[r2SCAN+SOC] La2Ag3Zn4In (P-4m2), neutral In-on-Ag antisite (5-fold site), 30-atom cell: near-Fermi-level density of states (DOS, window half-width ≈ 0.4 eV) = 0.621 states/eV per atom
[DFT (r2SCAN)] orthorhombic ordered Ta0.5Nb0.5Mo (Pmmm): near-Fermi-level density of states (DOS, window half-width ≈ 0.4 eV) = 0.701 states/eV per atom